Simulation summary

SiO2(101) (α-cristobalite, 4.9 Si-H/nm²), RuO4 adsorbed, 1.63 nm² slab cell, gas phase at 10 Pa; transition-state theory on HSE06-D3(BJ)//r2SCAN+rVV10 (remark: not checked against measurements; a lower, reacted state exists); log10 of the equilibrium fractional coverage by the intact molecule, ignoring reactions (250 °C): -8.1
pristine W(110), reaction C4H9S* → C4H8 + SH* at a full inhibitor layer of butanethiol (bound by BuSH → C4H9S* + ½ H2; 6.1 per nm²), in-plane cell area 1.48 nm²; transition-state theory on optB88-vdW//r2SCAN+rVV10 (remark: r2SCAN+rVV10 missed its lab check on layers' densities and losses; with estimated vibrations); log10 of the rate constant of the forward reaction in s⁻¹ (250 °C): -3.3
pristine Ru(0001), reaction [C5H14NSi]* + CoCp2 → C5H5* + [C5H14NSi]Co(C5H5)* (CoCp2 = bis(cyclopentadienyl)cobalt) at a full inhibitor layer of (dimethylamino)trimethylsilane (bound by SiMe3(NMe2) → SiC5H14N* + ½ H2; 1.9 per nm²), 1.57 nm² slab cell, gas phase at 10 Pa; transition-state theory on optB88-vdW//r2SCAN+rVV10 (remark: not checked against measurements; from a constrained structure, not a true saddle; its electronic state is in doubt; the final products' energy is unknown; with estimated vibrations); log10 of the net rate per site in s⁻¹, ignoring competing reactions (150 °C): -38.9; log10 of the net rate per site in s⁻¹, ignoring competing reactions (250 °C): -31.6; log10 of the net rate per site in s⁻¹, ignoring competing reactions (350 °C): -26.7
aminated monoclinic HfO2(001), with 3.8 bridging NH2 and 3.8 bridging OH per nm², reaction O-H* + HfCl4 → O-HfCl3* + HCl, 1.06 nm² cell; HSE06-D3(BJ)//r2SCAN+rVV10 (remark: not checked against measurements; the slab has a lower form); reaction energy (from the separated reactants to the adsorbed products): -2.51 eV; reaction energy (from the separated reactants to the separated products): -1.92 eV; desorption energy of the gaseous product: 0.60 eV
O-MoOF3* product of O-H* + MoOF4 → O-MoOF3* + HF on hydroxylated monoclinic ZrO2(-111) with 4.5 bridging OH/nm², reaction MoOF3* + H2 → MoHF3(OH)*, in-plane cell area 1.33 nm²; rev-vdW-DF2//r2SCAN+rVV10 (remark: not checked against measurements); transition-state energy (relative to the separated reactants): 1.36 eV; reaction energy (from the separated reactants to the adsorbed products): 0.27 eV
TiN(100) (clean surface), Mo(CO)6 adsorbed on a full inhibitor layer of butylphosphonic acid (bound by BuPO3H2 → PC4H10O3* + ½ H2; 5.6 per nm²), less one molecule per cell,, in-plane cell area 1.78 nm²; optB88-vdW//r2SCAN+rVV10 (remark: not checked against measurements; its electronic state is in doubt); molecular adsorption energy (negative if bound): -0.73 eV
amorphous Al2O3 with 7.2×10¹⁴ OH/cm², reaction O-[C3H9Si]* + WOCl4 → O-WOCl3* + [C3H9Si]Cl at a full inhibitor layer of (dimethylamino)trimethylsilane (bound by SiMe3(NMe2) + H* → SiC3H9* + C2H7N; 2.7 per nm²), less one molecule per cell,, 1.11 nm² slab cell, gas phase at 10 Pa; transition-state theory on HSE06-D3(BJ)//r2SCAN+rVV10 (remark: not checked against measurements; one patch of a glass that a learned potential made; the slab has a lower form; with estimated vibrations); log10 of the rate constant of the reaction from the adsorbed state in s⁻¹ (400 °C): 2.1
amorphous Si3N4 with 4.3 NH2 and 4.3 NH per nm², carrying the product of N-H* + CoCp2 → N-Co(C5H5)* + CpH, reaction Co(C5H5)* + H2 → CoH* + CpH, in-plane cell area 1.16 nm²; rev-vdW-DF2//r2SCAN+rVV10 (remark: not checked against measurements; a bond of the adsorbed molecule is much longer than in the gas; includes a rearrangement of the surface; its edge-sharing tetrahedra may be unusually reactive; one patch of a glass that a learned potential made; the precursor's own reaction is doubtful; the reference surface relaxed to a lower form; the slab has a lower form); activation barrier (from the adsorbed state): 0.65 eV
clean distorted cubic-phase TaN(100), reaction Hacac → acac* + H* (by O-H scission, with the H going to the surface's N; Hacac = acetylacetone (enol)), 1.54 nm² slab cell, gas phase at 10 Pa; transition-state theory on optB88-vdW//r2SCAN+rVV10 (remark: r2SCAN+rVV10 missed its lab check on sticking probabilities; a lower path may exist; a structure isn't fully relaxed; its electronic state is in doubt; the ideal slab's distortion is peculiar to this cell; the product can fall back, so it assumes a further step that takes 1 s); log10 of the net rate per site in s⁻¹, ignoring competing reactions (150 °C): -1.8; log10 of the net rate per site in s⁻¹, ignoring competing reactions (250 °C): 0.5; log10 of the net rate per site in s⁻¹, ignoring competing reactions (350 °C): 0.5; log10 of the net rate per site in s⁻¹, ignoring competing reactions (450 °C): 0.4
H-passivated Ge(100)-2×1 with each dimer atom bonded to one H, reaction aniline → NHPh* + H* (by N-H scission), 1.28 nm² slab cell, gas phase at 10 Pa; transition-state theory on HSE06-D3(BJ)//r2SCAN+rVV10 (remark: r2SCAN+rVV10 missed its lab check on sticking probabilities; the product can fall back, so it assumes a further step that takes 1 s); log10 of the net rate per site in s⁻¹, ignoring competing reactions (150 °C): -12.6; log10 of the net rate per site in s⁻¹, ignoring competing reactions (250 °C): -12.8; log10 of the net rate per site in s⁻¹, ignoring competing reactions (350 °C): -12.9; log10 of the net rate per site in s⁻¹, ignoring competing reactions (450 °C): -13.0
amorphous WO3 surface bearing 4.1 OH groups per square nanometer, a model of the native oxide on W metal, reaction O-H* + MoCl5 → O-MoCl4* + HCl at a full inhibitor layer of ethanol (bound by EtOH + OH* → C2H5O* + H2O; 3.4 per nm²), less one molecule per cell,, in-plane cell area 1.46 nm²; optB88-vdW//r2SCAN+rVV10 (remark: not checked against measurements; one patch of a glass that a learned potential made); reaction energy (from the separated reactants to the separated products): 0.51 eV
pristine Cu(111), reaction [C2H3O2]* + Ru(chd)(CO)3 → [C2H3O2]Ru(chd)(CO)2* + CO (Ru(chd)(CO)3 = tricarbonyl(1,3-cyclohexadiene)ruthenium) at a full inhibitor layer of acetic acid (bound by AcOH → C2H3O2* + ½ H2; 6.7 per nm²), in-plane cell area 1.48 nm²; r2SCAN+rVV10 (remark: not checked against measurements; an unconfirmed saddle); transition-state energy (relative to the separated reactants): 1.80 eV; activation barrier (from the adsorbed state): 2.21 eV